Computed values

Within LAK on r2SCAN geometries, an O atom (bonded to 1 In and 3 Zn; 3.43 Å from the defect) at an O vacancy (charge +2; the missing O was bonded to 4 Zn; nearest metals Zn at 2.0 Å, Zn at 2.1 Å, Zn at 2.1 Å, Zn at 2.3 Å and Ga at 3.3 Å) in amorphous InGaZnO_x (In/Ga/Zn molar ratio 5/1/6) (remark: such values missed their lab check; a learned potential made the glass; the sign means little, as η is near 1) is found to have a quadrupole coupling C_Q of ¹⁷O of 1.58 MHz.

Within LAK on r2SCAN geometries, an O atom (bonded to 2 In and 2 Zn; 3.58 Å from the defect) at an O vacancy holding two H (charge +2; as one H on metal and a hydroxyl; the missing O was bonded to 3 In and 1 Zn; nearest metals Zn at 1.7 Å, In at 2.0 Å, In at 2.6 Å, In at 3.0 Å and In at 3.6 Å) in amorphous ternary oxide containing indium and zinc in a mole ratio of 1 to 3 (remark: such values missed their lab check; a learned potential made the glass) is found to have a quadrupole coupling C_Q of ¹⁷O of -1.96 MHz.

An O atom (bonded to 4 In at 2.13 to 2.24 Å) in amorphous InGaZnO_x (In/Ga/Zn molar ratio 10/1/1) (defect-free, quenched sample 5) was studied in LAK on r2SCAN geometries (remark: such values missed their lab check; a learned potential made the glass), where its quadrupole coupling C_Q of ¹⁷O equals -2.10 MHz.

Within r²SCAN, an O atom (bonded to 1 Ga and 2 Zn; 3.03 Å from the defect) at interstitial H (charge +1; as a hydroxyl; nearest metals Zn at 2.4 Å, Zn at 2.4 Å, Zn at 2.6 Å, Ga at 2.7 Å and Zn at 2.7 Å) in amorphous ternary oxide containing gallium and zinc in a mole ratio of 1 to 1 (remark: such values missed their lab check; a learned potential made the glass; includes a lasting rearrangement of the glass) is found to have a quadrupole coupling C_Q of ¹⁷O of 3.65 MHz and a field-gradient asymmetry η of 0.30.